Simulation summary

[r²SCAN] Pb2S3SeSn2 in Cmmm: distance from Se to its farthest first-shell neighbor = 3.020 Å